formula, symmetry, system, functional, remark, result
Li4SSe, P4/mmm, "neutral Se interstitial, 48-atom cell, from the pure elements", DFT-HSE06, doubtful: it includes the strain energy of another functional's geometry, E_form 1.8 eV
Ta2Se, "P4/nmm, #129", "Ga_Ta center (14-fold site), 1 of 16 replaced", HSE12s+SOC, -, density of electronic states g(E) within roughly 0.4 eV on either side of the Fermi level 0.418 states/eV per atom
KRb2OCl (110) surface, "Cmcm, #63", 15.8-Å-thick slab, optPBE-vdW, doubtful: it includes the strain energy of another functional's geometry, surface energy 0.4 J/m2
CuSrSF (100) surface, "P4/nmm, #129", 13.6-Å-thick slab, HISS, -, electron affinity χ 1.7 eV
Hf3Co2Ge4 (010) surface, "C2/m, #12", 6.0-Å-thick slab, HSEsol, -, net magnetic moment μ 0.3 μ_B/atom
TaYO4 (110) surface, "I41md, #109", 4.9-Å-thick slab, MS2, -, ionisation energy 7.7 eV
Ir2La5O12, "C2/m, #12", "Sn_Ir center, 1 of 4 replaced", r2SCAN+rVV10, "doubtful: a missing or small moment may come from starting with too little spin, or none", density of electronic states g(E) within roughly 0.4 eV on either side of the Fermi level 0.311 states/eV per atom
MoO2, -, "(111)-oriented film, thickness ≈ 8 Å, S substituted for the outermost O", DFT-PBEsol, -, net magnetic moment μ 0.2 μ_B/atom